- monoclinic Zr3Pd3Zn2Al (Cm, No. 8), Cu incorporated on the Zn sublattice (Cu_Zn), 1/12 substitution: r2SCAN average DOS within approximately ±0.4 eV of the Fermi level 0.627 states/eV per atom
- orthorhombic SnSi3Ge4C8 (Fmm2, No. 42): PET-OMat-S (machine-learned potential) longitudinal acoustic velocity (polycrystalline average) 8.435 km s⁻¹, isotropic aggregate VS 5.313 km s⁻¹, elastic-constant Debye temperature TD 760.9 K
- CaLaCo4Ge4 (P4/mmm), (101) surface, 3.7 Å film: r2SCAN surface energy 1.51 J/m2
- triclinic CuClI(100) slab (P-1, No. 2), film 8.1 angstroms in thickness: LDA (remark: doubtful: it includes the strain energy of another functional's geometry) surface energy 0.46 J/m2
- In2SnMoO8 (Cmmm), (100) surface, 10.0 Å film: PET-MAD-S 1.6 (machine-learned potential) surface energy 2.04 J/m2
- monoclinic NaHf2VF11 (C2/m, No. 12), neutral F monovacancy (v_F) (site 5 of 5), cell size N_atoms = 30: EV93 theoretical largest eigenvalue gap in the neighborhood of the Fermi level 4.904 eV, theoretical occupied-unoccupied gap 0.917 eV
- tetragonal Y4AgIn(110) slab (P4/mmm, No. 123), film 10.0 angstroms in thickness: HISS theoretical energy gap 0.00 eV
- tetragonal Cr8N (P4_2/mnm, No. 136): PBEsol E_f -0.10 eV/atom
- TaWSSe3 (P3m1), Ga substituting for W (next to 6 Se), 1 in 6: MS-B86bl (remark: doubtful: it includes the strain energy of another functional's geometry) substitution energy E_sub 3.47 eV
- triclinic Cs2PSe5 (P-1, No. 2): LDA theoretical largest eigenvalue gap in the neighborhood of the Fermi level 1.395 eV, theoretical occupied-unoccupied gap 1.395 eV
- Ge4S2SeTe (P21/m), (010) surface, 9.8 Å film: r2SCAN (remark: doubtful: it includes the strain energy of another functional's geometry) surface energy 0.16 J/m2
- D024 TiPt3(0001) slab (P6_3/mmc, No. 194), film 4.5 angstroms in thickness: vdW-DF3-opt1 average DOS within approximately ±0.2 eV of the Fermi level 1.196 states/eV per atom
- orthorhombic Y3C (Immm, No. 71), Zr incorporated on the Y sublattice (Zr_Y) (site 1 of 2), 1/27 substitution: HISS average DOS within approximately ±0.4 eV of the Fermi level 0.752 states/eV per atom
- orthorhombic Hf4Ir3Cu (Pmm2, No. 25): r2SCAN a-axis length 3.166 Å, lattice parameter b 4.389 Å, lattice constant c 10.18 Å
- monoclinic ordered AlP0.6As0.4(100) slab (C2, No. 5), film 8.8 angstroms in thickness: HLE17 CBM depth below vacuum 5.31 eV
- orthorhombic LaSeO (Cmce, No. 64): SevenNet-l3i5 (machine-learned potential) elastic-constant Debye temperature TD 275.4 K
- tetragonal Mg3Sc4Rh (P4/mmm, No. 123): PBEsol B0 57 GPa
- monoclinic Mg2Ir3Zn6(100) slab (C2/m, No. 12), film 8.6 angstroms in thickness: r2SCAN theoretical energy gap 0.00 eV
- monoclinic NbPtS3Se (Pm, No. 6): HSE06+D3(BJ) average DOS within approximately ±0.4 eV of the Fermi level 0.235 states/eV per atom
- orthorhombic Ca3HfTi2Ir3Ga3 (Imm2, No. 44): PBEsol E_f -0.45 eV/atom
- Hf3TiSe4Te4 (P3m1), Ta substituting for Hf (next to 3 Se and 3 Te), 1 in 9: r2SCAN+D3(BJ)-ATM substitution energy E_sub 2.11 eV
- tetragonal Ta4VCrFe2 (P4/mmm, No. 123): PET-OMat-S (machine-learned potential) B0 210 GPa
- monoclinic Ti3Nb2MoSi2 (C2, No. 5): r2SCAN density 6.400 g/cm³, nearest-neighbor distance averaged over all atoms 2.559 Å, a-axis length 7.056 Å, lattice parameter b 7.067 Å, lattice constant c 5.011 Å, angle between the a and c axes of the conventional cell 90.12 deg
- Ga2Si2O7 (P21/c), (010) surface, 14.1 Å film: LDA CBM depth below vacuum 5.34 eV